| formula | space group | case | method | remark | specific surface energy [J m⁻²] |
|---|---|---|---|---|---|
| Na₄IrO₄ | I4/m | (001) facet, slab thickness = 7.0 Å | GGA-PBE | doubtful: it includes the strain energy of another functional's geometry | 0.4 |